Task: estimate the r²SCAN result for an O atom (bonded to 4 In; 3.91 Å from the defect) at interstitial H (charge -1; as a hydroxyl; nearest metals In at 2.5 Å, In at 2.5 Å, Zn at 2.5 Å, In at 2.8 Å and In at 3.0 Å) in amorphous indium gallium zinc oxide with an atomic ratio of In:Ga:Zn = 4:1:1 (remark: such values missed their lab check; a learned potential made the glass; metals trap two of the electrons, and in HSE06 such forms are almost never as stable as charge +1; includes a lasting rearrangement of the glass).
Answer: quadrupole coupling C_Q of ¹⁷O 2.07 MHz and field-gradient asymmetry η 0.44

Q: What does LAK on r2SCAN geometries give for an O atom (bonded to 2 Ga and 1 Zn; to 2 Ga and 2 Zn without the defect; 4.00 Å from the defect) at interstitial H (charge -1; as H on metal; nearest metals Zn at 1.6 Å, Zn at 1.7 Å, Ga at 2.8 Å, Ga at 3.3 Å and Zn at 3.4 Å) in amorphous ternary oxide containing gallium and zinc in a mole ratio of 1 to 1 (remark: such values missed their lab check; a learned potential made the glass; usually not the lowest form at this charge; includes a lasting rearrangement of the glass)?
A: The quadrupole coupling C_Q of ¹⁷O is 5.34 MHz.